{"formula": "orthorhombic B4 Nb3", "sg": "Immm, No. 71", "xc": "r2SCAN meta-GGA", "coherence length ξ of the defect-free superconductor calculated with the r2SCAN functional [nm]": 3493, "λL (clean limit, r2SCAN) [nm]": 39, "λep⟨(ħω)²⟩ with the r²SCAN functional [meV²]": 756, "logarithmic average phonon frequency ω_log [meV]": 35.9}
{"formula": "tetragonal H2 Tc1 Zr2", "sg": "I4/mmm, No. 139", "xc": "r2SCAN meta-GGA", "coherence length ξ of the defect-free superconductor calculated with the r2SCAN functional [nm]": 1235, "λL (clean limit, r2SCAN) [nm]": 53, "λep⟨(ħω)²⟩ with the r²SCAN functional [meV²]": 1080, "logarithmic average phonon frequency ω_log in r2SCAN [meV]": 24.0, "depairing critical current density in the clean limit [MA/cm²]": 3}
{"formula": "MgIn", "sg": "P4/mmm", "xc": "r2SCAN meta-GGA", "coherence length ξ of the defect-free superconductor calculated with the r2SCAN functional [nm]": 2058, "λL (clean limit, r2SCAN) [nm]": 25, "λep⟨(ħω)²⟩ with the r²SCAN functional [meV²]": 98, "logarithmic average phonon frequency ω_log in r2SCAN [meV]": 10.7}
{"formula": "cubic Au2 Pb1 Th1", "sg": "Fm3̄m, No. 225", "xc": "r2SCAN meta-GGA", "coherence length ξ of the defect-free superconductor calculated with the r2SCAN functional [nm]": 2967, "clean-limit London penetration depth [nm]": 46, "λep⟨(ħω)²⟩ with the r²SCAN functional [meV²]": 24, "logarithmic average phonon frequency ω_log in r2SCAN [meV]": 5.7}